MS-PBEl predicts that Ti3B4 [Immm] has a density of states within about 0.2 eV of the Fermi level of 0.316 states/eV per atom. HSE06 hybrid DFT predicts that the (100) surface of Hf4TiN5 [I4/m] (14.1 Å film) has a density of states within about 0.2 eV of the Fermi level of 0.318 states/eV per atom. GGA-PBEsol predicts that MgNi2Si2 [No. 139] has a density of states within about 0.2 eV of the Fermi level of 0.495 states/eV per atom, a shear modulus (Hill average) of 27.95 GPa, a Young's modulus (Hill average) of 78.30 GPa, an elastic constant C11 of 178.9 GPa, an elastic constant C12 of 79.17 GPa and an elastic constant C13 of 119.8 GPa. r2SCAN+rVV10 gives MgPd5Ag4 [P4/mmm] a density of states within about 0.2 eV of the Fermi level of 0.244 states/eV per atom. HSE06 hybrid DFT gives the (10-10) face of MgLaAu4Zn2 [No. 166] (3.9 Å thick) a density of states within about 0.2 eV of the Fermi level of 0.379 states/eV per atom. HSE06 hybrid DFT predicts that the (010) face of Zr3Zn4In2 [No. 12] (4.4 Å thick) has a density of states within about 0.2 eV of the Fermi level of 0.784 states/eV per atom. GGA-PBEsol predicts that a (11-20) film of In2AuCoSb2 (about 9 Å thick (on the ordered crystal's own axes), with Ga for the outermost In) has a density of states within about 0.2 eV of the Fermi level of 0.550 states/eV per atom. WC predicts that the (001) face of Mg2Rh [No. 63] (13.4 Å thick) has a density of states within about 0.2 eV of the Fermi level of 0.348 states/eV per atom.